Calculated properties

compound	system	theory	remark	result
GaN (wurtzite), Mg content 8.33% and Ta content 4.17% of cation sites	zero pressure, one Ga42Mg4Ta2N48 SQS	PBEsol	the same calculation in HSE06 missed its lab check	calculated band gap (counting any defect levels) 1.82 eV
rutile cell of 8 TiO2 formula units in which 1 Lu and 1 Ta occupy Ti sites	lowest-energy configuration found, relaxed to zero stress, space group Cm	r2SCAN+rVV10	not checked against measurements; 4f levels left out	calculated band gap 2.40 eV
GaN in the flat-layer P6_3/mmc-type hexagonal structure (planarity imposed), 8.33% of cation sites occupied by Y	in-plane cell vectors of the wurtzite phase's (0001) plane scaled by +1% biaxial strain, one special quasi-random Ga44Y4N48 cell	r2SCAN	the same calculation in HSE06 missed its lab check	calculated band gap (counting any defect levels) 2.06 eV
5-layer stack of BN in Ab Bc Cb Ba Ac stacking	registry given bottom first, anions in caps	HSE06 on r2SCAN+rVV10 geometries	not checked against measurements	calculated band gap 5.41 eV